Ba2La2CoTe2O12 in R-3, neutral vacant O site (next to 1 Co and 1 Te), 38 atoms/cell
functional: PBEsol+DMFT
largest lasting magnetic moment of any d shell in the paramagnetic regime: 2.844 μB
largest equal-time local magnetic moment of any d shell: 2.876 μB

LaPtPdIn in P-6m2, Ni replacing Pt, 1 out of 8
functional: MS1
remark: doubtful: it includes the strain energy of another functional's geometry
substitutional energy: 1.30 eV

MoGaO3(001) surface in C2/c, 7.8 Å slab
functional: DFT (LDA)
remark: not the ground state; doubtful: it includes the strain energy of another functional's geometry
specific surface energy: 0.64 J/m²

ordered ScP0.2As0.8 in Immm
functional: PET-OMat-S (machine-learned potential)
E_form: -1.39 eV atom⁻¹

rock-salt plutonium arsenide(001) surface, 11.5 Å slab
functional: DFT-PBEsol
work function: 3.77 eV

Zr2Pt2GaAl in P-6m2, Hg replacing Ga, 1 out of 6
functional: TM
remark: doubtful: it includes the strain energy of another functional's geometry
substitutional energy: 1.22 eV

Ba2MgAl3Ge4 in P-4m2, neutral vacant Al site (4-fold site), 30-atom supercell, referenced to the pure elements
functional: DFT (LDA)
remark: doubtful: it includes the strain energy of another functional's geometry
defect formation energy: 0.00 eV

CsHgBrICl in P21/m
functional: DFT-PBEsol
isotropic aggregate V_S: 0.729 km/s
Debye temperature (elastic): 69.92 K